DFT results

formula  symmetry  theory  volume [Å3/atom]
trigonal AsSbY₂  P3m1  SOGGA  26.3